| Compound | Space group | System | Theory | Density of states within about 0.4 eV of the Fermi level [states/eV per atom] |
|---|---|---|---|---|
| Ga2GeSe | No. 160 | Sn atom occupying a Ga lattice site (next to 3 Ge and 1 Se), 1/32 substitution | r²SCAN+rVV10 | 0.136 |